Computed values

TiSiC2 [P3m1], (11-20) surface, 4.9 Å film | DFT-PBEsol | ionization potential 4.30 eV
InGaS₃ [C2/m], (110) surface plane, 11.0 Å thick film | DFT-r2SCAN | ionization potential 5.74 eV
ScAl₃O₆ [P3̄m1], (101̄0) surface plane, 8.2 Å thick film | DFT-PBEsol | ionization potential 6.36 eV
wurtzite cadmium oxide, (101̄0) surface plane, 9.3 Å thick film | DFT-PBE | ionization potential 5.50 eV
BaGeF6 [R-3m], (11-20) surface, 11.2 Å film | PBE+D3 | ionization potential 8.96 eV
SnSi₅ [P3m1], (112̄0) surface plane, H-terminated 4.0 Å slab | HSE06@PBE | ionization potential 5.51 eV
GeSiO₄ [Cmmm], (010) surface plane, 12.4 Å thick film | DFT-PBE | ionization potential 7.79 eV
Pb4S2SeTe [C2/m], (100) surface, 21.1 Å film | DFT-r2SCAN | ionization potential 5.24 eV
MgZnSSe [P3m1], (112̄0) surface plane, 4.0 Å thick film | HSE06@PBE | ionization potential 7.14 eV
calcium chloride, (001) slab, thickness ≈ 10 Å, Sr substituted for the outermost Ca | HSE06@PBE | ionization potential 7.24 eV
WSTe [R3m], two-dimensional (2D) nanosheet, 1 ML | DFT (LDA) (remark: doubtful) | ionization potential 6.01 eV
NaTaN₂ [R3̄m], (112̄0) surface plane, 4.7 Å thick film | DFT-PBEsol | ionization potential 3.64 eV
Ga3AlS6 [Cm], (010) surface, 7.3 Å film | DFT-PBE (remark: doubtful: the cells may differ in a second way, such as a distortion that only some of them made, so their differences needn't come from the stated change) | ionization potential 5.54 eV
WMo₃O₁₂ [Amm2], two-dimensional (2D) nanosheet, 1 ML | DFT-PBE (remark: doubtful) | ionization potential 8.09 eV
HfZr3Se8 [P-3m1], sheet, 2 layers | HSE06@PBE | ionization potential 5.92 eV
Pb4S3O, sheet | HSEsol | ionization potential 4.39 eV
BiSbTe3 [P2/m], sheet, 1 layer | optB88-vdW | ionization potential 5.26 eV
aluminum monoxycarbide [P6̄m2], (112̄0) surface plane, 6.9 Å thick film | HSE06@PBE | ionization potential 5.87 eV
BeGeAs2 [R3m], (11-20) surface, 9.7 Å film | optB88-vdW | ionization potential 5.27 eV
Na4MgTe2Cl2 [I4/mmm], (100) surface, 8.8 Å film | DFT-r2SCAN | ionization potential 4.55 eV
alpha-quartz silica, (0001) surface plane, 7.4 Å thick film | PBE+D3(BJ) | ionization potential 8.53 eV; vs observed: SiO2 (amorphous): ionisation energy = 9.4 eV
GaAlAs₂ [P3m1], (112̄0) surface plane, 4.0 Å thick film | DFT-r2SCAN | ionization potential 5.86 eV
zinc-blende magnesium selenide, (110) surface plane, 8.4 Å thick film | DFT-PBEsol | ionization potential 6.33 eV
WSSe [R3m], two-dimensional (2D) nanosheet, 2-layer slab | LAK (remark: doubtful) | ionization potential 4.38 eV
wurtzite beryllium selenide [P6₃mc], (112̄0) surface plane, 7.3 Å thick film | rSCAN | ionization potential 6.55 eV
ZrSSe [P3m1], two-dimensional (2D) nanosheet, 2-layer slab | DFT (LDA) (remark: doubtful) | ionization potential 5.91 eV
tantala [C2/m], (001) surface plane, 13.8 Å thick film | HSE06@PBE | ionization potential 7.61 eV
HgZnSe₂ [P6₃mc], (101̄0) surface plane, 3.6 Å thick film | r2SCAN+D3(BJ) | ionization potential 5.53 eV
HgGeSe₂ [Pmn2₁], (100) surface plane, 7.8 Å thick film | PW91 | ionization potential 5.45 eV
gallium arsenide, (110) surface plane, 6.0 Å thick film | revTPSS | ionization potential 5.01 eV; vs observed: ionisation energy = 5.5 eV (zinc blende, single crystal, (110) face, cleaved in UHV)
alpha-HGaO2 [Pnma], (010) surface, 4.5 Å film | DFT-PBE | ionization potential 8.41 eV
Cd₂SSe [P4/mmm], (110) surface plane, 5.5 Å thick film | DFT-PBEsol | ionization potential 5.31 eV